PdSe (P63/mmc, #194) / LDA+SOC / average DOS within approximately ±0.2 eV of the Fermi level: 0.489 states/eV per atom / average band velocity magnitude at E_F: 4.322 10⁵ m/s
dhcp Al, (0001) surface, 11.7 Å thick layer / WC (remark: doubtful) / average DOS within approximately ±0.2 eV of the Fermi level: 0.464 states/eV per atom
CO4Si (C2221, #20) / DFT-PBE / mean atomic volume: 10.6 Å3/atom
Cd2SSe3Zn2 (Fmm2, #42) / PET-OMat-S (machine-learned potential) / arithmetic mean of the Voigt and Reuss shear moduli: 21.36 GPa / Young's modulus (Voigt–Reuss–Hill average): 56.31 GPa / max. Γ phonon freq. (computed cell): 261.5 cm^-1 / energy relative to the composition-weighted average of CdZnS2 and CdZnSe2 in their P-4m2 forms: 3.692 meV atom⁻¹ / Poisson's ratio from the Hill-averaged bulk and shear moduli: 0.318 / isotropic aggregate V_P: 3.984 km/s
CdSnTe2 (R-3m, #166), (11-20) surface, 6.7 Å thick layer / optB86b-vdW / work function: 4.76 eV
GaInN2 (P-4m2, #115) / SevenNet-l3i5+D3(BJ) (machine-learned potential) / bulk modulus: 153 GPa
2H-MoS2 (P63/mmc, #194), substitutional As impurity at the S site (As_S), biaxial ε_∥ = +2% on (0001), 6.25% As / PBE+D3(BJ) / unit-cell parameter a: 3.211 Å / c lattice constant: 11.83 Å / mean dopant-site bond length (CN = 3): 2.532 Å / per-atom volume change ΔV/V_0: -1.327 %
trigonal Se (P3121), neutral Se vacancy, under +3% of biaxial strain in the (0001) plane, 27-atom cell, from the pure elements / DFT (LDA) (remark: doubtful: it includes the strain energy of another functional's geometry) / defect formation enthalpy ΔH_f: 1.57 eV